With r2SCAN+U, we obtain for Ba2ScMoO6 in I4/mmm a valence-band separation Ev1 − Ev2 within the VBM spin channel of 0.18 eV. With r2SCAN+rVV10, we obtain for the cesium actinium manganese sulfide CsAcMnS4 in P21/m, No. 11 a valence-band separation Ev1 − Ev2 within the VBM spin channel of 0.08 eV.